DFT results

r2SCANh gives 2H-WTe2 (P63/mmc) a computed smallest direct gap of 1.457 eV. PBE predicts that Bi4GaIn3 (P-43m) has a volume of 39 Å³ per atom. PBEsol+D3 predicts that HgMgSeTe (Pmm2) has a volume of 30 Å³ per atom. rVV10 gives CSi3 (R3m) a density of states within about 0.2 eV of the Fermi level of 0.176 states/eV per atom and a mean Fermi velocity of 6.316 10⁵ m/s. PBEsol predicts that Zn2SSe (P-4m2) (+1.5% biaxial strain in the (100) plane) has an energy relative to the unstrained cell of 3.551 meV/atom and a mean in-plane stress, positive in tension of 1.948 GPa. PET-OMat-S (machine-learned potential) predicts that B2 AuMg (Pm-3m) (-3% (111) biaxial strain) has a lowest optical phonon at the zone centre (negative if imaginary) of 172.9 cm⁻¹. HSE06@PBE gives a free-standing 2D crystal of CdO4Sn3 (remark: doubtful) an electron affinity of 2.5 eV. PBEsol gives CrTi3ZrN5 (I4mm) (-0.8% biaxial strain in the (001) plane) a density of states within about 0.2 eV of the Fermi level of 0.361 states/eV per atom, a spin polarisation near the Fermi level of -13.00 %, a largest spin moment on one atom of 1.956 μB, an energy relative to the unstrained cell of 2.569 meV/atom and a mean in-plane stress, positive in tension of -5.419 GPa. GFN1-xTB (tight binding) gives GeN4Si2 (Cc) (-1% (001) biaxial strain) a mean electron effective mass of 0.72 electron masses. r2SCAN gives FeIr2MnO6 (C2/m) a largest spin moment on one atom of 4.450 μB. PBEsol gives a free-standing 2D crystal of GaInSSe (both in-plane lattice constants changed by -1%) a mean electron effective mass of 0.20 electron masses. r2SCAN gives HfO8SiZr2 (Cmmm) (in the Zr2TiSiO8 lattice) a computed smallest direct gap of 3.159 eV. LDA predicts that Zn5STe4 (I4/mmm) (remark: doubtful: it includes the strain energy of another functional's geometry) has a formation energy of -0.2 eV per atom. GFN1-xTB (tight binding) predicts that AlGa3N4 (Pm) (+2% (001) biaxial strain) has a volume of 13 Å³ per atom. LDA predicts that Ge3N8Si2Sn (Pm) has a volume of 12 Å³ per atom. WC gives NbN (Fm-3m) (at 2.5 GPa) (remark: doubtful) a density of states within about 0.2 eV of the Fermi level of 0.449 states/eV per atom.